H-free amorphous silicon oxycarbide with 9 at.% C (Si₄₂C₁₀O₆₄ model), one Ne atom, most stable site in a single supercell, center 3.09 Å from the nearest unperturbed host atom, shortest guest–host distance d(Ne–O) = 3.10 Å
functional: PBE0-D3(BJ) on r²SCAN+rVV10 geometries
remark: not checked against measurements; the glass is a bond-switching model
E_sol (vs. free gas, < 0 if bound): -0.09 eV

Ta2C (P-3m1), Ag on C's site
functional: optB86b-vdW on r²SCAN geometries
remark: not checked against measurements
dissolution energy of Ag with bulk Ag and diamond as reference states: 8.71 eV

extra Bi atom in FSG dielectric (SiOF) (7% F), in charge state +1, E_F = (E_VBM + E_CBM)/2, averaged over the most favourable site per cell
functional: PBEsol on r²SCAN geometries
remark: not checked against measurements; the glass is a bond-switching model
dissolution energy relative to bulk Bi: 3.01 eV
solution energy relative to an isolated Bi atom: 0.11 eV

an extra Au atom in hydrogenated amorphous silicon, with 10% H, charge +1, Fermi level at mid-gap, mean over cells' lowest sites
functional: r²SCAN+rVV10 on r²SCAN geometries
remark: not checked against measurements; a learned potential made the glass; the glass settled further in some cells
dissolution energy relative to bulk Au: -0.13 eV
solution energy relative to an isolated Au atom: -3.95 eV

cubic trimolybdenum silicide (Pm3̄n, No. 223), oxygen trapped by the silicon vacancy, O-Mo coordination number 4, one Mo leaves its site to form the antisite Mo_Si, incl. vacancy formation, μ_O from O₂(g), μ_Si from the pure element
functional: RPBE on rescaled r²SCAN geometries
remark: not checked against measurements
solution energy E_sol excluding zero-point energy: 2.28 eV
solution energy including r2SCAN zero-point energy: 2.33 eV

cubic nickel monoaluminide (Pm3̄m, No. 221), Pd replacing Al, rich conditions defined by equilibrium with the elemental solids or by vacancy formation energies falling to zero, other intermetallic or compound phases disregarded
functional: RPBE on r²SCAN geometries
remark: not checked against measurements
dissolution energy of Pd from bulk Pd (Ni-rich): -0.43 eV
dissolution energy of Pd from bulk Pd (Al-rich): 0.61 eV

tetragonal titanium trialuminide (I4/mmm, No. 139), boron trapped by the titanium vacancy, B next to 5 Al and 3 Ti, host Al displaced off the lattice sites, including the vacancy's formation, B taken from B2H6 with release of H2, removed Ti referred to the pure element
functional: r2SCAN
remark: not checked against measurements; a site further from the vacancy may bind it more
solution energy E_sol excluding zero-point energy: 3.70 eV
heat of solution with zero-point correction: 3.32 eV

added Cu atom in a-TeO₂, in charge state +2, E_F = (E_VBM + E_CBM)/2, averaged over the most favourable site per cell
functional: HSE06 on r²SCAN geometries
remark: not checked against measurements; a learned potential made the glass
solution energy relative to an isolated Cu atom: -2.75 eV

tetragonal tungsten silicide (I4/mmm, No. 139), interstitial Ru atom
functional: PBEsol on r²SCAN geometries
remark: not checked against measurements; may not be converged with the cell's size
dissolution energy of Ru, referenced to bulk Ru: 5.37 eV

amorphous SiC:H dielectric whose H atomic fraction is 42% (represented by Si₄₀C₄₄H₆₀), one Kr atom, most stable site in a single supercell, center 2.44 Å from the nearest unperturbed host atom, shortest guest–host distance d(Kr–H) = 2.59 Å
functional: r²SCAN on r²SCAN+rVV10 geometries
remark: not checked against measurements; the glass is a bond-switching model
E_sol (vs. free gas, < 0 if bound): 0.20 eV

hexagonal vanadium aluminium carbide (P6₃/mmc, No. 194), hydrogen trapped by the carbon vacancy, hydrogen absorbed from gaseous H₂ at a site bordered by 6 V, counting the cost of creating the vacancy by moving one C to its elemental phase
functional: PBEsol on rescaled r²SCAN geometries
remark: not checked against measurements
solution energy E_sol excluding zero-point energy: 1.52 eV
solution energy including r2SCAN zero-point energy: 1.56 eV

p-OSG (SiCOH) with 2 CH3 per 3 Si (cell composition Si₂₇C₁₈O₄₅H₅₄), one N2 molecule, most stable site in a single supercell, center 3.17 Å from the nearest unperturbed host atom, shortest guest–host distance d(N–H) = 2.91 Å
functional: PBE0-D3(BJ) on r²SCAN+rVV10 geometries
remark: not checked against measurements; the glass is a bond-switching model
E_sol (vs. free gas, < 0 if bound): -0.25 eV

ordinary-density a-SiO₂ constructed with a bond-switching algorithm, one H2O molecule, most stable site in a single supercell, center 2.32 Å from the nearest unperturbed host atom, shortest guest–host distance d(H–O) = 1.85 Å
functional: rev-vdW-DF2 on r²SCAN+rVV10 geometries
remark: not checked against measurements; the glass is a bond-switching model
E_sol (vs. free gas, < 0 if bound): -0.50 eV

hexagonal tantalum disilicide (P6₂22, No. 180), Pt replacing Si
functional: RPBE on r²SCAN geometries
remark: not checked against measurements
E_sol(Pt), μ_Pt = E_bulk(Pt), μ_Si = E_bulk(Si): 0.33 eV

orthorhombic nickel monosilicide (Pnma, No. 62), Ga replacing Si, rich conditions defined by equilibrium with the elemental solids or by vacancy formation energies falling to zero, other intermetallic or compound phases disregarded
functional: r2SCAN
remark: not checked against measurements
dissolution energy of Ga from bulk Ga (Ni-rich): -0.80 eV
dissolution energy of Ga from bulk Ga (Si-rich): 0.15 eV

P-doped amorphous SiO2 (PSG) with eight Si atoms for every P atom (simulation cell Si₃₂P₄O₇₄), one NO molecule, most stable site in a single supercell, center 2.73 Å from the nearest unperturbed host atom, shortest guest–host distance d(N–O) = 2.63 Å
functional: PBE0-D3(BJ) on r²SCAN+rVV10 geometries
remark: not checked against measurements; the glass is a bond-switching model; the search can miss sites where the gas takes an electron or reacts
E_sol (vs. free gas, < 0 if bound): -0.23 eV